DFT results

a P vacancy with added H near the interface of Al2O3 on In-terminated InP(001) (2.0 Å inside InP from interface 1, the cation-terminated top InP (001) surface capped by Al2O3) was studied in r²SCAN (remark: one site in one model; the passivant doesn't stay bonded at the defect; includes a wider rearrangement of the stack; its depth differs with its charge; the same calculation in HSE06 missed its lab check), where its +2/0 trap level above the InP valence band edge equals 0.41 eV.